Q: What does r2SCAN-D4//ωB97X-D3(BJ) give for the gas-phase dissociative ionization e⁻ + GeCl3(NEt2) → GeCl2(NEt2)⁺ + Cl + 2 e⁻ (remark: not checked against measurements)?
A: The thermochemical threshold energy at 0 K is 10.94 eV.

Q: What does r2SCAN+rVV10 give for a single Mo adatom on freestanding 1H-MoS2 monolayer with a vertical O_S + O_S substitutional pair (at the top of the penetration barrier)?
A: The distance from the sheet's mid-plane is 0.12 Å, the Bader charge of Mo is 1.16 e, the Hirshfeld moment of Mo is 0.00 μB, the net spin moment is 0 μB, the shortest Mo-O distance is 2.01 Å and the shortest Mo-Mo distance is 2.19 Å.

Q: What does ωB97M-V/SMD//B3LYP-D4 give for the SiH(OH)2-NHSiH3 + H3O⁺ acid hydrolysis reaction in water (Si–N cleavage, silicon nitride cluster model) (1 M etchant, 3 more waters treated explicitly, associative channel) (remark: this method missed its lab check; the vibrations don't confirm a saddle)?
A: The electronic energy of the first transition state relative to the separated reactants (Si-O forms) is -35.7 kJ/mol.

Q: What does r²SCAN give for non-polar orthorhombic (Pbcn) HfO2 with Sn on 6.25% of the cation sites and uncompensated vacancies on 1.56% of the O sites (stress-free, one quasi-random Hf30Sn2O63 cell) (remark: not checked against measurements)?
A: The shortest edge of the pseudocubic cell is 4.902 Å, the middle edge of the pseudocubic cell is 5.220 Å and the longest edge of the pseudocubic cell is 5.733 Å.